Compound & System & Functional & Remark & Result \\
\hline
O vacancy in the near-interface region of SiO$_2$ on polar-face GaN & SiO$_2$/GaN interface #2 (N-polar, (000$\bar{1}$)), 4.1 Å on the amorphous SiO$_2$ side, bonded to 2 Si & DFT-HSE06 & one site in one model; a metastable level; this method missed its lab check & E$_t$ − E$_v$ (+1/0), a-SiO$_2$ 1.84 eV; (+1/0) charge transition level below the CBM of amorphous SiO$_2$ 5.63 eV \\
interstitial H at the interfaces of SiO$_2$ with both polar surfaces of 4H-SiC & 2.4 Å into the 4H-SiC from interface 2, the C face, (000-1), of 4H-SiC against SiO2, bonded to 1 C + 1 Si at charge +1, bonded to 1 C at charge -1 & DFT-HSE06 & one site in one model; this method missed its lab check & E$_t$ − E$_v$ (0/-1), a-SiO$_2$ 4.46 eV; (0/-1) charge transition level below the CBM of amorphous SiO$_2$ 3.01 eV \\
Si dangling bond (backed by three O) near the interface of SiO2 on Si(001) under 1.5% biaxial tension & 3.6 Å from interface 2 on the amorphous SiO$_2$ side & DFT-HSE06 & one site in one model; one charge is only metastable; this method missed its lab check & E$_t$ − E$_v$ (0/-1), a-SiO$_2$ 5.79 eV; (0/-1) charge transition level below the CBM of amorphous SiO$_2$ 1.68 eV \\
interface-adjacent O vacancy for o-Hf$_{0.5}$Zr$_{0.5}$O$_2$(100) on a-SiO$_2$ & 5.7 Å deep in the a-SiO$_2$ layer measured from interface 1, bonded to 2 Si & DFT-HSE06 & one site in one model; a metastable level; includes a wider rearrangement of the stack; not converged with the cell's size; this method missed its lab check & E$_t$ − E$_v$ (+1/0), a-SiO$_2$ 3.43 eV; (+1/0) charge transition level below the CBM of amorphous SiO$_2$ 4.04 eV \\